First-principles data

1. rhombohedral TiTa2VC3 (space group R3m), neutral vanadium on the Ta site (site 2 of 2), supercell of 28 atoms: r2SCAN+D3(BJ)-ATM+SOC D(E) averaged from about 0.4 eV below to about 0.4 eV above EF 0.535 states/eV per atom
2. LiH2N, neutral H vacancy in a sheet, 48-atom cell: TM VBM depth below vacuum 4.36 eV
3. HfSeTe, neutral missing Hf atom (VHf) (next to 4 Se and 2 Te) in a sheet, supercell of 27 atoms: DFT (PBEsol) D(E) averaged from about 0.4 eV below to about 0.4 eV above EF 0.139 states/eV per atom
4. monoclinic La6GeTe3S2 (space group C2/m): DFT (PBEsol) calculated bandgap 0.00 eV
5. monoclinic Pt3Sn4 (space group C2/m): r2SCAN meta-GGA average volume per atom 20.9 Å³/atom
6. YPt2Sn (space group P63/mmc), (10-10) surface, 7.8 Å film: DFT (PBEsol) work function 3.88 eV
7. Sn2Se3 (space group Pnma), (010) surface, 4.0 Å film: r2SCAN meta-GGA VBM depth below vacuum 5.96 eV
8. tetragonal BeCN2 (space group I-4m2), B replacing C (BC), 1 out of 9: HSE06 hybrid DFT (remark: doubtful: it includes the strain energy of another functional's geometry) ΔE_sub 1.32 eV
9. rhombohedral Ca4Pt3 (space group R-3m): r2SCAN meta-GGA lattice constant a 4.900 angstrom, c-axis length 24.00 angstrom, crystal density 7.441 g/cm^3, mean nearest-neighbour distance 2.993 angstrom, minimum interatomic distance 2.992 angstrom
10. MgPbSe2 (space group C2/m), (100) surface, 4.0 Å film: r2SCAN meta-GGA VBM depth below vacuum 5.02 eV
11. θ-Al2Cu (space group I4/mcm), (101) surface, 5.6 Å film: r2SCAN meta-GGA mean nearest-neighbour distance 2.462 angstrom, film thickness (nucleus to nucleus) 4.205 angstrom, minimum interatomic distance 2.412 angstrom
12. monoclinic Sc2CrC2 (space group C2/m), (001) surface, t_film = 11.0 Å: HSE03 calculated bandgap 0.00 eV